First-principles data

crystal; case; theory; remark; result
an O vacancy with 2 N in place of 2 O beside it near the interface of amorphous Al2O3 on monolayer MoS2; 1.5 Å into the amorphous Al2O3 from interface 1; r2SCAN+rVV10; "one site in one model; includes a wider rearrangement of the stack; the same calculation in HSE06 missed its lab check"; ε(+1/0) − E_VBM (monolayer MoS2) 1.11 eV
O vacancy near the a-SiO2/monolayer-MoS2 interface; within a-SiO2, 6.1 Å beyond interface 1, first shell of 2 Si; TASK; "one site in one model; the same calculation in HSE06 missed its lab check"; ε(+2/0) − E_VBM (monolayer MoS2) 0.21 eV